DFT results

Compound  Symmetry  System  Method  Remark  ²⁹Si isotropic hyperfine coupling constant [MHz]  b(²⁹Si) (A∥ = a + 2b) [MHz]
diamond cubic Si  Fd-3m  Cr on Si's site, charge -1, spin 3/2, about C3v symmetry, nucleus: Si with 4 Si at 2.36 Å, 5.95 Å from the atom with the most spin, mean of 6 alike  r²SCAN on HSE06 geometries  the isotropic part lacks core polarization  3.25  0.45